Formula, Case, Theory, Distance from Ce to N (the 3 nearest N) [Å], Stretching force constant between Ce and N (the 3 nearest N) [eV/Å²], Distance from Ce to N (the 4th nearest N) [Å], Stretching force constant between Ce and N (the 4th nearest N) [eV/Å²]
alpha-GaN, "substitutional Ce impurity at the Ga site, in the q = +1 charge state", PBEsol, 2.16, 9.6, 2.21, 8.0